Calculated properties

With HSE06-D3//r2SCAN+rVV10, we obtain for AlHMe2 adsorbed on Si(100)-(2×1), with one Cl on each dimer atom (coverage 0.85 per nm², reacted: split into AlCH4Cl (with Cl from the surface, on Cl) and CH3 (on Si), 1 Al-C bond opened) (remark: not checked against measurements; counts from the monomer, though the vapour can be largely dimers; other products may be lower) an E$_{ads}$ for reactive adsorption from the gas phase (negative if exothermic) of -1.48 eV.
Calculations on HNEt2 adsorbed on amorphous SiO2 with 4.1 OH per nm² (coverage 0.69 per nm², reacted: C4H12N (with H from the surface, unbound)) with RPBE-D3//r2SCAN+rVV10 (remark: the same calculation in r2SCAN+rVV10 missed its lab check; one small patch, and a learned potential made the glass; the surface is metastable, as it has a lower form; other products may be lower) yield an E$_{ads}$ for reactive adsorption from the gas phase (negative if exothermic) of -1.30 eV.